Computed values

Crystal & Symmetry & Method & Mean distance from Co to its nearest neighbour [Å] \\
\hline
CoNi$_{11}$Zn$_{4}$C$_{2}$ & Fmmm, orthorhombic & DFT-PBEsol & 2.453 \\